* gallium(III) nitride (GaN), Be substitutional on Ga, charge 0, spin 1/2, about C3v symmetry, nucleus: Ga with 4 N at 1.95 to 1.97 Å, 5.13 Å from the atom with the most spin, mean of 3 alike: r²SCAN on HSE06 geometries (remark: the isotropic part lacks core polarization; in a test radical the isotropic part was over 25% off the all-electron value) gallium-69 contact hyperfine constant -5.21 MHz, ⁶⁹Ga anisotropic hyperfine parameter b (A∥ = a + 2b) 1.72 MHz
* beta-Ga2O3 in C2/m, Hf on Ga's site next to interstitial O, charge 0, spin 1/2, on the Ga site with 6 O at a mean 2.00 Å, about C1 symmetry, nucleus: Ga with 6 O at 1.86 to 2.19 Å, 3.34 Å from the atom with the most spin: r²SCAN on HSE06 geometries (remark: this charge is never the stable one; the isotropic part lacks core polarization; in a test radical the isotropic part was over 25% off the all-electron value) gallium-69 contact hyperfine constant -34.1 MHz, ⁶⁹Ga anisotropic hyperfine parameter b (A∥ = a + 2b) 0.85 MHz